Computed values

Q: What does r2SCAN ΔSCF on r2SCAN+rVV10 geometries give for a C atom (in a molecule with no bond to the surface; bonded to H, 2 C and Hf; one of 5 alike) of intact adsorbed HfCp(NMe2)3 on SiO₂(101) (α-cristobalite, OSiMe3: 2.4 nm⁻², OH: 2.4 nm⁻²) (at a coverage of 0.61/nm²) (remark: not checked against measurements; one of several forms of this termination)?
A: The C 1s binding energy shift relative to C bonded to H, 2 C and Hf in gas-phase HfCp(NMe2)3 is -0.74 eV, the initial-state part of the C 1s shift (relative to C bonded to H, 2 C and Hf in gaseous HfCp(NMe2)3) is -0.09 eV and the final-state relaxation contribution to the C 1s core-level shift, referenced to C bonded to H, 2 C and Hf in the free HfCp(NMe2)3 molecule is -0.65 eV.

Q: What does r2SCAN ΔSCF on r2SCAN+rVV10 geometries give for a C atom (bonded to 3 H and N; one of 4 alike) of intact adsorbed Zr(NEtMe)4 on bare Ir(111) surface (at a coverage of 0.63/nm²) (remark: not checked against measurements)?
A: The core-level C 1s binding-energy shift (relative to C bonded to 3 H and N in gaseous Zr(NEtMe)4, a mean over 4 such atoms, after adding the adsorbate-free surface's work function) is -0.67 eV, the initial-state part of the C 1s shift (relative to C bonded to 3 H and N in gaseous Zr(NEtMe)4, a mean over 4 such atoms, after adding the adsorbate-free surface's work function) is 1.42 eV and the final-state (screening) part of the C 1s shift (relative to C bonded to 3 H and N in gaseous Zr(NEtMe)4, a mean over 4 such atoms, after adding the adsorbate-free surface's work function) is -2.09 eV.

Q: What does HSE06 ΔSCF on r2SCAN+rVV10 geometries give for a C atom (bonded to H and 2 O) of intact adsorbed HCOOH on amorphous HfO₂ with 6.7 F atoms/nm² (at a coverage of 0.84/nm²) (remark: not checked against measurements; one small patch, and a learned potential made the glass; the surface is metastable, as it has a lower form; at best metastable, as a reacted form is lower; a bond of the surface opens; less sure, as electrons probably drifted into a level that the hole pulls down)?
A: The C 1s XPS chemical shift with respect to C bound to H and 2 O in gas-phase HCOOH is -0.47 eV.

Task: estimate the PBEsol ΔSCF on r2SCAN+rVV10 geometries result for a C atom (in C9H24N3Zr; bonded to 3 H and C; one of 3 alike) of the adsorbed product of the step N-H* + Zr(NEtMe)4 → N-Zr(NEtMe)3* + HNEtMe on (0001) surface of β-Si₃N₄ with NH₂ and NH coverages of 6.0 and 6.0 nm⁻² (at a coverage of 0.67/nm²) (remark: not checked against measurements; the product may have lower forms).
Answer: ΔBE(C 1s) relative to the C bonded to 3 H and C in gaseous tetrakis(ethylmethylamino)zirconium -1.22 eV

Task: estimate the PBEsol ΔSCF on r2SCAN+rVV10 geometries result for a C atom (in C2H6Ga; bonded to 3 H and Ga) of the adsorbed product of the step GaMe3 → GaMe2* + Me* on bare W(110) surface (at a coverage of 0.88/nm²) (remark: not checked against measurements; the product may have lower forms).
Answer: ΔBE(C 1s) vs. C bonded to 3 H and Ga in GaMe3(g) (adsorbate-free surface work function added) -1.23 eV

Task: estimate the RPBE ΔSCF on r2SCAN+rVV10 geometries result for a C atom (in C8H21N2Si; bonded to 3 H and C; one of 6 alike) of reacted SiH2(NHtBu)2 (split into C8H21N2Si (on Mo) and H (on Mo)) on bare Mo(110) surface (at a coverage of 0.65/nm²) (remark: not checked against measurements; other products may be lower).
Answer: core-level C 1s binding-energy shift (relative to C bonded to 3 H and C in gaseous SiH2(NHtBu)2, after adding the adsorbate-free surface's work function) -1.01 eV

Task: estimate the PBEsol ΔSCF on r2SCAN+rVV10 geometries result for a C atom (in C8H25HfN4; bonded to 3 H and N; one of 8 alike) of reacted Hf(NMe2)4 (turned into C8H25HfN4 (with H from the slab, on O and Ti)) on hydroxylated (001) face of anatase-phase TiO₂ bearing 4.7 terminal OH groups per square nanometer (at a coverage of 0.78/nm²) (remark: not checked against measurements; the real surface's full reconstruction is left out; other products may be lower).
Answer: C 1s core-level shift (CLS) vs. C bonded to 3 H and N in gas-phase TDMAH, averaged over 8 such atoms -0.31 eV

Task: estimate the PBEsol ΔSCF on r2SCAN+rVV10 geometries result for a C atom (bonded to H, O and 2 C; one of 4 alike) of intact adsorbed Ti(OiPr)4 on Al₂O₃ (amorphous, 7.2 surface OH per nm²) (at a coverage of 0.45/nm²) (remark: not checked against measurements; one small patch, and a learned potential made the glass; the surface is metastable, as it has a lower form; a bond of the surface opens).
Answer: core-level C 1s binding-energy shift (relative to C bonded to H, O and 2 C in gaseous Ti(OiPr)4) -0.16 eV

Q: What does r2SCAN ΔSCF on r2SCAN+rVV10 geometries give for a C atom (in C2H5; bonded to 3 H and C) of reacted GaEt3 (split into C4H10Ga (on O) and C2H5 (on Ga)) on pristine β-Ga₂O₃(010) (at a coverage of 0.73/nm²) (remark: not checked against measurements; the surface is metastable, as it has a lower form; other products may be lower)?
A: The C 1s binding energy shift relative to C bonded to 3 H and C in gas-phase GaEt3 is 0.19 eV, the initial-state part of the C 1s shift (relative to C bonded to 3 H and C in gaseous GaEt3) is 1.58 eV and the screening contribution to the C 1s CLS vs. C bonded to 3 H and C in gas-phase triethylgallium is -1.39 eV.

Task: estimate the HSE06 ΔSCF on r2SCAN+rVV10 geometries result for a C atom (in C4H10AlO; bonded to H, O and 2 C) of the adsorbed product of the step Ge-H* + AlMe2(OiPr) → Ge-AlMe(OiPr)* + CH4 on Ge(100)-(2×1), with one H on each dimer atom (coverage 0.78 per nm²) (remark: not checked against measurements; the product may have lower forms).
Answer: C 1s CLS (zero at C attached to H, O and 2 C in gas-phase Me2AlOiPr) -1.06 eV

Task: estimate the r2SCAN ΔSCF on r2SCAN+rVV10 geometries result for a C atom (in C4H12NSi; bonded to 3 H and Si) of reacted SiMe3(NMe2) (split into C4H12NSi (on Ta), CH2 (on Ta) and H (on Ta)) on bare θ-TaN(0001), ending in Ta (at a coverage of 1.12/nm²) (remark: not checked against measurements; the surface is metastable, as it has a lower form; other products may be lower).
Answer: core-level C 1s binding-energy shift (relative to C bonded to 3 H and Si in gaseous SiMe3(NMe2), after adding the adsorbate-free surface's work function) -0.50 eV, C 1s BE shift (initial-state only, adsorbate-free surface WF added, vs. C bound to 3 H and Si in TMSDMA gas) 1.81 eV and C 1s final-state shift relative to C bonded to 3 H and Si in gas-phase DMATMS (vacuum-referenced by adding the adsorbate-free surface's work function) -2.31 eV

Task: estimate the r2SCAN ΔSCF on r2SCAN+rVV10 geometries result for a C atom (in C5HF6O2; bonded to H and 2 C) of reacted hexafluoroacetylacetone (enol) (split into C5HF6O2 (on Sn) and H (on O)) on pristine (110) facet of rutile-type SnO₂ (at a coverage of 0.78/nm²) (remark: not checked against measurements; other products may be lower).
Answer: shift in carbon 1s binding energy from that of carbon bonded to hydrogen and 2 carbon atoms in hexafluoroacetylacetone vapour -1.07 eV, initial-state part of the C 1s shift (relative to C bonded to H and 2 C in gaseous Hhfac) 0.31 eV and final-state (screening) part of the C 1s shift (relative to C bonded to H and 2 C in gaseous Hhfac) -1.38 eV

Q: What does r2SCAN ΔSCF on r2SCAN+rVV10 geometries give for a C atom (in C3H7Cl2Si; bonded to 2 H, C and Si) of reacted Si(nPr)Cl3 (split into C3H7Cl2Si (on Cu and O) and Cl (on Cu)) on bare, unpassivated (111) Cu₂O (at a coverage of 0.81/nm²) (remark: not checked against measurements; another termination may be more stable; the surface is metastable, as it has a lower form; includes a rearrangement of the slab; other products may be lower)?
A: The core-level C 1s binding-energy shift (relative to C bonded to 2 H, C and Si in gaseous Si(nPr)Cl3) is -0.59 eV, the initial-state part of the C 1s shift (relative to C bonded to 2 H, C and Si in gaseous Si(nPr)Cl3) is 0.71 eV and the final-state (screening) part of the C 1s shift (relative to C bonded to 2 H, C and Si in gaseous Si(nPr)Cl3) is -1.30 eV.

Q: What does HSE06 ΔSCF on r2SCAN+rVV10 geometries give for a C atom (bonded to H, 2 C and Pt; one of 3 alike) of intact adsorbed Pt(MeCp)Me3 on surface-hydroxylated m-ZrO₂(-111) (4.5 OH_br/nm²) (at a coverage of 0.75/nm²) (remark: not checked against measurements)?
A: The core-level C 1s binding-energy shift (relative to C bonded to H, 2 C and Pt in gaseous Pt(MeCp)Me3, a mean over 3 such atoms) is -0.66 eV.

Q: What does RPBE ΔSCF on r2SCAN+rVV10 geometries give for a C atom (in CH3Cl2Si; bonded to 3 H and Si) of reacted SiMeCl3 (split into CH3Cl2Si (on Si and Ti) and Cl (on Ti)) on clean C54 TiSi₂(001) surface (at a coverage of 0.64/nm²) (remark: not checked against measurements; the thin slab distorts; the surface is metastable, as it has a lower form; other products may be lower; a charge-transfer final state, so the main line may lie higher)?
A: The core-level C 1s binding-energy shift (relative to C bonded to 3 H and Si in gaseous SiMeCl3, after adding the adsorbate-free surface's work function) is -2.40 eV.

Task: estimate the r2SCAN ΔSCF on r2SCAN+rVV10 geometries result for a C atom (bonded to 2 C and O, and to Al of the surface) of intact adsorbed hexafluoroacetylacetone (enol) on bare Al(111) surface (at a coverage of 0.91/nm²) (remark: not checked against measurements).
Answer: core-level C 1s binding-energy shift (relative to C bonded to O and 2 C in gaseous Hhfac, 1.31, 1.36 and 1.52 Å from its heavy neighbours, after adding the adsorbate-free surface's work function) -4.08 eV, initial-state part of the C 1s shift (relative to C bonded to O and 2 C in gaseous Hhfac, 1.31, 1.36 and 1.52 Å from its heavy neighbours, after adding the adsorbate-free surface's work function) -1.53 eV and final-state (screening) part of the C 1s shift (relative to C bonded to O and 2 C in gaseous Hhfac, 1.31, 1.36 and 1.52 Å from its heavy neighbours, after adding the adsorbate-free surface's work function) -2.55 eV